Simulation summary

tetragonal Ru2 Ta1 Ti1 (P4/mmm, No. 123), (001) biaxial strain, ε = +0.5%
functional: DFT (PBE)
average Fermi velocity: 3.041 10⁵ m/s

cubic titanium monotelluride (TiTe) (Fm-3m, No. 225)
functional: DFT (r2SCAN)
remark: not the ground state; doubtful
average Fermi velocity: 1.799 10⁵ m/s

α-Ti (P63/mmc), +0.5% uniaxial strain along [1-100]
functional: DFT (r2SCAN)
remark: doubtful
average Fermi velocity: 2.946 10⁵ m/s

Eu2HgCd (Fm-3m)
functional: DFT (PBE)
average Fermi velocity: 2.410 10⁵ m/s
maximum spin magnetic moment on a single atom: 6.591 μB

orthorhombic Ge2 Ta1 Ti1 (Cmmm, No. 65), 5 GPa
functional: DFT (LDA)
remark: doubtful
average Fermi velocity: 4.417 10⁵ m/s

hcp rhenium (P6_3/mmc, No. 194)
functional: DFT (r2SCAN)
remark: doubtful
average Fermi velocity: 5.300 10⁵ m/s

PtMn3 (Pm-3m)
functional: DFT (LDA)
remark: doubtful
average Fermi velocity: 2.934 10⁵ m/s

GdPd3 (Pm-3m)
functional: DFT (PBE)
average Fermi velocity: 4.908 10⁵ m/s
maximum spin magnetic moment on a single atom: 7.069 μB